Computed values

trigonal TaNbC (space group #156), Sc substituting for Nb (Sc$_\text{Nb}$) (site 4 of 5), 20% Sc substitution
functional: r2SCAN meta-GGA
lattice parameter a: 3.128 angstrom
c: 25.09 angstrom
average distance from the impurity site to the 3 nearest atoms: 2.283 angstrom
relative change in mean atomic volume: 1.504 %

tetragonal Ba$_{2}$CuZnO$_{4}$ (space group #123)
functional: DFT (PBEsol)
lattice parameter a: 3.848 angstrom
c: 9.201 angstrom